Computed values

HSE06 run on amorphous HfO2 on amorphous SiO2 (model 2), Hf atom (bonded to 6 O at 2.00 to 2.47 Å; 3.4 Å into the amorphous HfO2 from the interface) in a stack (remark: one small model of the interface) finished: q_Hf (IAO, ground state) = 1.59 e
HSE06 run on orthorhombic-phase (100) HfO₂ on top of a-Al₂O₃, Hf atom (bonded to 7 O at 1.95 to 2.81 Å; 1.2 Å into the orthorhombic HfO2 from the interface) in a stack (remark: one small model of the interface) finished: q_Hf (IAO, ground state) = 1.61 e